Calculated properties

- ordered MnSi1.5Ge0.5 in #38: MS0 electronic density of states near the Fermi level (within about 0.4 eV) 0.179 states/eV per atom, DOS spin polarization near EF 83.83 %, largest on-site spin moment 1.080 μB
- Au5GeZn4 in #123, neutral Au vacancy (VAu) (site 1 of 3), 40-atom host supercell: vdW-DF2 electronic density of states near the Fermi level (within about 0.4 eV) 0.269 states/eV per atom
- Mg3Ni4P4 in C2/m, Cu substituting for Ni, 1 in 12: DFT-LDA electronic density of states near the Fermi level (within about 0.4 eV) 0.416 states/eV per atom
- Ni3Si in #221, Be incorporated on the Si sublattice (BeSi), 1 of 8 replaced: r2SCAN+rVV10 electronic density of states near the Fermi level (within about 0.4 eV) 0.701 states/eV per atom
- TiSi2 in P3212, Sn substituting for Ti, 1 in 9: optB88-vdW electronic density of states near the Fermi level (within about 0.4 eV) 0.399 states/eV per atom
- ordered Ge0.4Si0.6C, freestanding sheet: HSE06 hybrid DFT electronic density of states near the Fermi level (within about 0.4 eV) 0.084 states/eV per atom
- LaCo4Al in P-6m2, Zr substituting for La, 1 in 6: HSE06 hybrid DFT electronic density of states near the Fermi level (within about 0.4 eV) 0.391 states/eV per atom, DOS spin polarization near EF -6.04 %, total spin magnetic moment of the cell 39.06 μB, largest on-site spin moment 2.238 μB
- Hf2IrO8W in #35: HISS electronic density of states near the Fermi level (within about 0.4 eV) 0.132 states/eV per atom